Relaxed structures from a DFT study of the reaction AlHMe2 → AlMe2* + H* (dissociative adsorption) on bare Co(0001)

They can include metastable forms and reference structures, such as a clean host or a free molecule. Learned potentials proposed many of the starting structures, and made any amorphous part.

A slab (AlC2Co64H7, net moment 114.3 μB), relaxed in r2SCAN+rVV10 with the first 32 atoms held:
74
Lattice="9.8533 0 0 -4.9267 8.5332 0 0 0 25" pbc="T T F"
Co 0 1.422 6
Co 2.463 1.422 6
Co 4.927 1.422 6
Co 7.39 1.422 6
Co -1.232 3.555 6
Co 1.232 3.555 6
Co 3.695 3.555 6
Co 6.158 3.555 6
Co -2.463 5.689 6
Co 0 5.689 6
Co 2.463 5.689 6
Co 4.927 5.689 6
Co -3.695 7.822 6
Co -1.232 7.822 6
Co 1.232 7.822 6
Co 3.695 7.822 6
Co 1.232 0.711 8.001
Co 3.695 0.711 8.001
Co 6.158 0.711 8.001
Co 8.622 0.711 8.001
Co 0 2.844 8.001
Co 2.463 2.844 8.001
Co 4.927 2.844 8.001
Co 7.39 2.844 8.001
Co -1.232 4.978 8.001
Co 1.232 4.978 8.001
Co 3.695 4.978 8.001
Co 6.158 4.978 8.001
Co -2.463 7.111 8.001
Co 0 7.111 8.001
Co 2.463 7.111 8.001
Co 4.927 7.111 8.001
Co -2.463 5.675 10.035
Co -0.005 1.428 10.055
Co 2.472 1.41 10.088
Co 4.922 1.423 10.102
Co 7.381 1.413 10.078
Co -1.236 3.551 10.056
Co 1.228 3.551 10.061
Co 3.697 3.552 10.069
Co 6.144 3.553 10.073
Co -0.002 5.693 10.058
Co 2.464 5.69 10.052
Co 4.927 5.694 10.063
Co -3.699 7.836 10.063
Co -1.222 7.844 10.061
Co 1.233 7.83 10.069
Co 3.698 7.828 10.071
Co -2.446 7.073 11.938
Co 1.199 0.732 12.05
Co 6.158 0.704 12.05
Co 8.617 0.707 12.022
Co -0.004 2.856 12.011
Co 2.447 2.856 11.974
Co 7.395 2.865 11.962
Co -1.236 4.979 11.978
Co 1.239 4.981 11.973
Co 3.701 4.984 11.978
Co 6.163 4.996 11.996
Co -0.005 7.085 11.975
Co 2.477 7.119 11.972
Co 4.941 7.096 12.024
Co 3.652 0.685 12.12
Co 4.919 2.846 12.05
H 0.044 1.433 13.062
C 5.01 1.466 13.693
Al -3.227 7.911 13.945
H 5.914 0.965 14.094
H 5.039 2.501 14.09
H 4.152 0.98 14.189
C -3.269 7.983 15.886
H 1.472 0.469 16.234
H -4.065 7.344 16.275
H -2.325 7.641 16.318

A slab (AlC2Co64H7, net moment 114.2 μB), relaxed in r2SCAN+rVV10 with the first 32 atoms held:
74
Lattice="9.8533 0 0 -4.9267 8.5332 0 0 0 25" pbc="T T F"
Co 0 1.422 6
Co 2.463 1.422 6
Co 4.927 1.422 6
Co 7.39 1.422 6
Co -1.232 3.555 6
Co 1.232 3.555 6
Co 3.695 3.555 6
Co 6.158 3.555 6
Co -2.463 5.689 6
Co 0 5.689 6
Co 2.463 5.689 6
Co 4.927 5.689 6
Co -3.695 7.822 6
Co -1.232 7.822 6
Co 1.232 7.822 6
Co 3.695 7.822 6
Co 1.232 0.711 8.001
Co 3.695 0.711 8.001
Co 6.158 0.711 8.001
Co 8.622 0.711 8.001
Co 0 2.844 8.001
Co 2.463 2.844 8.001
Co 4.927 2.844 8.001
Co 7.39 2.844 8.001
Co -1.232 4.978 8.001
Co 1.232 4.978 8.001
Co 3.695 4.978 8.001
Co 6.158 4.978 8.001
Co -2.463 7.111 8.001
Co 0 7.111 8.001
Co 2.463 7.111 8.001
Co 4.927 7.111 8.001
Co 2.453 1.425 10.041
Co 4.932 1.43 10.048
Co 2.466 5.687 10.047
Co -0.001 1.419 10.069
Co 7.386 1.42 10.063
Co -1.234 3.558 10.056
Co 1.227 3.555 10.052
Co 3.696 3.554 10.061
Co 6.155 3.562 10.072
Co -2.468 5.686 10.064
Co -0.003 5.709 10.088
Co 4.927 5.689 10.069
Co -3.696 7.829 10.061
Co -1.221 7.803 10.092
Co 1.212 7.818 10.091
Co 3.697 7.823 10.06
Co 1.251 0.717 11.997
Co 3.686 0.73 11.96
Co 6.142 0.724 11.993
Co 8.62 0.709 11.985
Co -0.006 2.841 11.98
Co 2.468 2.829 11.978
Co 4.923 2.837 11.992
Co 7.382 2.846 11.984
Co -1.236 4.97 11.975
Co 1.24 4.957 11.958
Co 3.687 4.968 11.977
Co 6.159 4.977 12.025
Co -2.484 7.113 12.03
Co 2.485 7.114 11.957
Co 4.932 7.114 12.013
Co 0.007 7.102 12.159
H -3.652 6.414 13.035
H 1.072 6.404 14.033
Al -1.304 8.028 14.086
C 0.293 6.917 14.617
H -0.165 6.141 15.241
H 0.835 7.622 15.26
H 1.831 0.756 15.446
C 2.669 0.097 15.677
H -2.651 7.764 16.219
H 3.343 0.628 16.356

A slab (AlC2Co64H7, net moment 114.4 μB), relaxed in r2SCAN+rVV10 with the first 32 atoms held:
74
Lattice="9.8533 0 0 -4.9267 8.5332 0 0 0 25" pbc="T T F"
Co 0 1.422 6
Co 2.463 1.422 6
Co 4.927 1.422 6
Co 7.39 1.422 6
Co -1.232 3.555 6
Co 1.232 3.555 6
Co 3.695 3.555 6
Co 6.158 3.555 6
Co -2.463 5.689 6
Co 0 5.689 6
Co 2.463 5.689 6
Co 4.927 5.689 6
Co -3.695 7.822 6
Co -1.232 7.822 6
Co 1.232 7.822 6
Co 3.695 7.822 6
Co 1.232 0.711 8.001
Co 3.695 0.711 8.001
Co 6.158 0.711 8.001
Co 8.622 0.711 8.001
Co 0 2.844 8.001
Co 2.463 2.844 8.001
Co 4.927 2.844 8.001
Co 7.39 2.844 8.001
Co -1.232 4.978 8.001
Co 1.232 4.978 8.001
Co 3.695 4.978 8.001
Co 6.158 4.978 8.001
Co -2.463 7.111 8.001
Co 0 7.111 8.001
Co 2.463 7.111 8.001
Co 4.927 7.111 8.001
Co 4.927 1.419 10.049
Co 3.682 7.826 10.042
Co 0.002 1.421 10.062
Co 2.459 1.421 10.064
Co 7.388 1.423 10.053
Co -1.227 3.563 10.062
Co 1.231 3.556 10.056
Co 3.689 3.555 10.057
Co 6.157 3.575 10.091
Co -2.492 5.681 10.108
Co -0.005 5.69 10.064
Co 2.465 5.689 10.059
Co 4.943 5.677 10.079
Co -3.685 7.824 10.055
Co -1.229 7.82 10.064
Co 1.226 7.814 10.073
Co 1.233 0.685 12.004
Co 3.693 0.713 11.981
Co 6.161 0.703 11.98
Co 8.629 0.7 11.983
Co 0.004 2.841 11.977
Co 2.461 2.838 11.98
Co 4.911 2.822 11.962
Co 7.409 2.833 11.962
Co -1.216 4.981 12.012
Co 1.246 4.972 11.976
Co 3.69 4.99 11.989
Co -2.457 7.124 12.041
Co 0.003 7.113 12.023
Co 2.477 7.112 11.988
Co 4.917 7.129 11.951
Co 6.134 4.941 12.172
H -1.27 6.465 13.04
H 6.27 3.695 14.044
Al 6.001 6.568 14.076
C 6.2 4.634 14.614
H 7.11 4.668 15.226
H 5.33 4.505 15.269
H 0.965 0.215 15.449
C -4.026 7.682 15.669
H 4.854 7.497 16.136
H -3.257 7.433 16.407

A slab (AlC2Co64H7, net moment 114.4 μB), relaxed in r2SCAN+rVV10 with the first 32 atoms held:
74
Lattice="9.8533 0 0 -4.9267 8.5332 0 0 0 25" pbc="T T F"
Co 0 1.422 6
Co 2.463 1.422 6
Co 4.927 1.422 6
Co 7.39 1.422 6
Co -1.232 3.555 6
Co 1.232 3.555 6
Co 3.695 3.555 6
Co 6.158 3.555 6
Co -2.463 5.689 6
Co 0 5.689 6
Co 2.463 5.689 6
Co 4.927 5.689 6
Co -3.695 7.822 6
Co -1.232 7.822 6
Co 1.232 7.822 6
Co 3.695 7.822 6
Co 1.232 0.711 8.001
Co 3.695 0.711 8.001
Co 6.158 0.711 8.001
Co 8.622 0.711 8.001
Co 0 2.844 8.001
Co 2.463 2.844 8.001
Co 4.927 2.844 8.001
Co 7.39 2.844 8.001
Co -1.232 4.978 8.001
Co 1.232 4.978 8.001
Co 3.695 4.978 8.001
Co 6.158 4.978 8.001
Co -2.463 7.111 8.001
Co 0 7.111 8.001
Co 2.463 7.111 8.001
Co 4.927 7.111 8.001
Co 1.239 7.825 10.043
Co -0.001 1.419 10.058
Co 2.459 1.42 10.07
Co 4.919 1.42 10.062
Co 7.391 1.42 10.053
Co -1.234 3.576 10.093
Co 1.235 3.556 10.054
Co 3.694 3.556 10.055
Co 6.151 3.558 10.054
Co -2.442 5.686 10.104
Co -0.021 5.675 10.086
Co 2.457 5.687 10.06
Co 4.928 5.694 10.066
Co -3.705 7.821 10.059
Co -1.243 7.825 10.054
Co 3.694 7.814 10.072
Co 1.233 0.708 12.022
Co 3.707 0.7 11.998
Co 6.152 0.695 11.983
Co 8.609 0.71 11.981
Co 0.014 2.825 11.958
Co 2.46 2.838 11.974
Co 4.919 2.841 11.98
Co 7.374 2.827 11.964
Co 1.235 4.987 11.991
Co 3.693 4.979 11.976
Co 6.15 4.971 11.984
Co -2.47 7.13 12.033
Co 0.008 7.126 11.957
Co 2.452 7.109 11.986
Co 4.926 7.106 12.029
Co -1.234 4.957 12.181
H -3.655 7.79 13.067
H -1.305 3.671 14.054
Al -1.137 6.555 14.078
C -1.275 4.614 14.619
H -2.184 4.617 15.232
H -0.398 4.529 15.273
H 3.914 0.216 15.426
C -1.032 7.685 15.666
H -0.127 7.453 16.235
H -1.888 7.5 16.323

A slab (AlC2Co64H7, net moment 114.4 μB), relaxed in r2SCAN+rVV10 with the first 32 atoms held:
74
Lattice="9.8533 0 0 -4.9267 8.5332 0 0 0 25" pbc="T T F"
Co 0 1.422 6
Co 2.463 1.422 6
Co 4.927 1.422 6
Co 7.39 1.422 6
Co -1.232 3.556 6
Co 1.232 3.556 6
Co 3.695 3.556 6
Co 6.158 3.556 6
Co -2.463 5.689 6
Co 0 5.689 6
Co 2.463 5.689 6
Co 4.927 5.689 6
Co -3.695 7.822 6
Co -1.232 7.822 6
Co 1.232 7.822 6
Co 3.695 7.822 6
Co 1.232 0.711 8.001
Co 3.695 0.711 8.001
Co 6.158 0.711 8.001
Co 8.622 0.711 8.001
Co 0 2.844 8.001
Co 2.463 2.844 8.001
Co 4.927 2.844 8.001
Co 7.39 2.844 8.001
Co -1.232 4.978 8.001
Co 1.232 4.978 8.001
Co 3.695 4.978 8.001
Co 6.158 4.978 8.001
Co -2.463 7.111 8.001
Co 0 7.111 8.001
Co 2.463 7.111 8.001
Co 4.927 7.111 8.001
Co 1.239 7.825 10.043
Co -0.001 1.419 10.057
Co 2.46 1.42 10.07
Co 4.919 1.42 10.063
Co 7.391 1.42 10.053
Co -1.234 3.576 10.091
Co 1.236 3.556 10.053
Co 3.694 3.555 10.055
Co 6.151 3.558 10.054
Co -2.442 5.686 10.101
Co -0.021 5.675 10.085
Co 2.457 5.688 10.059
Co 4.928 5.694 10.066
Co -3.705 7.821 10.057
Co -1.243 7.825 10.054
Co 3.695 7.814 10.072
Co 1.234 0.708 12.02
Co 3.708 0.699 12
Co 6.152 0.696 11.983
Co 8.609 0.711 11.982
Co 0.015 2.825 11.958
Co 2.46 2.837 11.975
Co 4.921 2.841 11.98
Co 7.375 2.827 11.962
Co 1.235 4.986 11.989
Co 3.694 4.978 11.975
Co 6.15 4.971 11.983
Co -2.47 7.129 12.031
Co 0.009 7.125 11.954
Co 2.453 7.109 11.986
Co 4.927 7.105 12.028
Co -1.231 4.957 12.179
H -3.656 7.791 13.064
H -1.287 3.683 14.059
Al -1.148 6.559 14.074
C -1.268 4.623 14.629
H -2.177 4.614 15.241
H -0.391 4.543 15.283
H 3.775 0.246 15.365
C -1.036 7.728 15.633
H -0.063 7.613 16.121
H -1.805 7.474 16.37
